DFT results

Crystal; Symmetry; Method; Result
Sr2Au3Sb; Fmmm; r2SCAN meta-GGA; "Au–Sb nearest-neighbor distance 2.74 Å; shortest Au–Au distance 2.75 Å; Sr–Au nearest-neighbor distance 3.36 Å"
CsCl-type RhZn; -; r2SCAN meta-GGA; Rh–Zn nearest-neighbor distance 2.59 Å